DFT results

CaPd2Au [R-3m, No. 166] by r2SCAN -> electrons per atom (filled shells, Pd 4d) 9.5, band centre from the Fermi level (filled shells, Pd 4d) -2.54 eV, electrons per atom (filled shells, Au 5d) 9.8, band centre from the Fermi level (filled shells, Au 5d) -4.50 eV
Co2P2O7 [P2_1/c, No. 14] by r2SCAN+U shifted to the HSE06 gap -> onset of direct absorption at 1 per μm 4.97 eV, theoretical onset above band gap 0.07 eV, onset of direct absorption at 10 per μm 6.10 eV, direct absorption at 589 nm 0.00 per μm, efficiency of an ideal solar cell 0.5 μm thick by direct absorption 0.0 %
VMnCo2 [P4/mmm, No. 123] by r2SCAN -> states at the Fermi level per eV per atom of its element (V 3d) 0.45, states at the Fermi level per eV per atom of its element (Mn 3d) 0.38, states at the Fermi level per eV per atom of its element (Co 3d) 0.49
Zn2AuGaTe4 [I-42m] by r2SCAN+rVV10 -> mean Bader charge (Zn) 0.59 e, mean Bader charge (Au) -0.26 e, mean Bader charge (Ga) 0.71 e, mean Bader charge (Te) -0.41 e